Simulation summary

At the r2SCAN level, the (021) face of Pb₃Sr₇N₂ in Pmna shows a workfunction of 2.5 eV.
According to r2SCAN, the (21̄1̄1) face of Hf₆CN₂ in P3̄1m has a workfunction of 3.7 eV.
According to r2SCAN, the (100) face of AgBaO₂ in P4/mmm has a workfunction of 5.0 eV.
According to r2SCAN+rVV10, the (103) face of Sc₃SbTe₂ in Immm has a workfunction of 3.5 eV.
According to r2SCAN, the (010) face of TaGdB₄ in Pbam has a workfunction of 4.2 eV.
According to r2SCAN, the (221) surface of B2 ScRh in Pm-3m has a workfunction of 3.4 eV.
According to r2SCAN, the (110) surface of MgIrSb in F-43m has a workfunction of 4.2 eV.
At the r2SCAN level, the (101̄1) face of Co₁₂Mn₅Y₂ in R3̄m shows a workfunction of 3.7 eV.